Computed values

Compound & Symmetry & Theory & Result \\
\hline
2H-YCuO2 & P63/mmc & r2SCAN meta-GGA & G$_{Hill}$ 35.80 GPa; VRH Young's modulus 98.19 GPa; second-order elastic constant C$_{11}$ 189.8 GPa; second-order elastic constant C$_{12}$ 68.49 GPa; second-order elastic constant C$_{13}$ 92.92 GPa \\
MgTlO6Cl & P312 & HSE06 hybrid DFT & G$_{Hill}$ 40.56 GPa; VRH Young's modulus 110.9 GPa; second-order elastic constant C$_{11}$ 263.3 GPa; second-order elastic constant C$_{12}$ 123.5 GPa; second-order elastic constant C$_{13}$ 70.20 GPa; second-order elastic constant C$_{33}$ 213.4 GPa \\
NaGaSeTe & I2$_1$2$_1$2$_1$ & SevenNet-0 (machine-learned potential) & G$_{Hill}$ 4.90 GPa; VRH Young's modulus 13.52 GPa; isotropic Poisson ratio (VRH) 0.380; v$_L$ (polycrystal) 2.503 km/s; transverse acoustic velocity v$_T$ in polycrystalline form 1.101 km/s; Debye temperature derived from elastic moduli 118.1 K \\
LiSc$_2$AuO$_2$Te$_2$ & P$\bar{4}$m2 & MACE-MPA-0 (machine-learned potential) & G$_{Hill}$ 18.03 GPa; VRH Young's modulus 49.65 GPa; second-order elastic constant C$_{11}$ 121.0 GPa; second-order elastic constant C$_{12}$ 54.76 GPa; second-order elastic constant C$_{13}$ 45.69 GPa; second-order elastic constant C$_{33}$ 85.23 GPa \\